Calculated properties

Task: estimate the RPBE//r2SCAN+rVV10 result for the reaction Y-O-H* + SiH3(NiPr2) → Y-O-SiH3* + HNiPr2 (next cycle's ligand exchange; following O-H* + YCp3 → O-Y(C5H5)2* + CpH and then O-Y(C5H5)2* + H2O → O-Y(C5H5)(OH)* + CpH and then O-Y(C5H5)(OH)* + H2O → O-Y(OH)2* + CpH; the grafted Y is bonded to three O and one OH of the surface) on (101)-oriented alpha-cristobalite SiO$_{2}$ with a silanol number of 4.9 OH/nm2 (all single silanols) (simulation cell of area 1.63 nm²) (remark: r2SCAN+rVV10 missed its lab check on barriers; a barrierless path may exist; a surface group had already gained or lost an atom, unlike in the equation; the reference surface relaxed to a lower form; the starting fragment isn't quite the equation's).
Answer: activation energy E$_{a}$ measured from the adsorbed state 0.30 eV, transition-state energy relative to the separated reactants 1.11 eV, transition-state energy relative to the adsorbed products 1.10 eV and overall barrier for reaction and desorption, taken as the largest uphill energy difference from any earlier to any later state 1.11 eV

Q: What does RPBE//r2SCAN+rVV10 give for the etch step Cl2(g) → Cl (on a further Si and its neighbour Si) + Cl (on the site's own Si), with the surface's Si-Si parted (the first reaction of Cl2 near the Si-Si chain bond of (*Si)(*SiF)2SiF) on F/Si(110) at a coverage of one F on every top-layer Si atom (in-plane cell area of 1.25 nm²) (remark: r2SCAN+rVV10 missed its lab check on barriers; a higher saddle may lie on the way; another bond may react more easily)?
A: The E$_{a}$ (from the adsorbed state) is 1.04 eV, the transition-state energy relative to the separated reactants is 1.27 eV, the backward activation energy E$_{a}$,b is 1.13 eV and the effective activation energy E$_{a}$,eff (greatest rise from any state to any later state) is 1.27 eV.